Simulation summary

Task: estimate the PBEsol result for the band of the bend of OH bonded to Hf and Si (one mode per cell) at the reacting site before the step O-HfCl3* + Me2NNH2 → O-HfCl2(NHNMe2)* + HCl (earlier: HfCl4 binds at O-H and loses Cl as HCl) on α-cristobalite SiO₂(101) slab bearing 4.9 single silanols (≡Si-OH) per square nanometer of surface (1.6 nm² cell) (remark: not checked against measurements).
Answer: surface-normal component of the infrared intensity per cell 120 km/mol